Simulation summary

r2SCAN+SOC predicts that the (11-20) surface of In5Te2SeS2 in R-3m (8.3 Å film) has a mean density of states in a window of roughly ±0.2 eV centred on E_F of 0.338 states/eV per atom.

PBEsol predicts that the (100) surface plane of La2ScGe2 in P4/mbm, No. 127 (11.2 Å thin film) has a mean density of states in a window of roughly ±0.2 eV centred on E_F of 1.004 states/eV per atom.

r2SCAN predicts that a neutral missing Nb atom (VNb) (16-fold site) in Be3Nb in R-3m, No. 166 (48-atom host supercell) has a mean density of states in a window of roughly ±0.4 eV centred on E_F of 0.328 states/eV per atom.

HSE06 predicts that the (001) surface of ZnTiO3 in P-1 (10.0 Å film) has an average nearest-neighbor distance ⟨d_NN⟩ of 1.839 Å, a z_max − z_min of the slab's atomic positions of 8.703 Å and a shortest interatomic distance of 1.718 Å.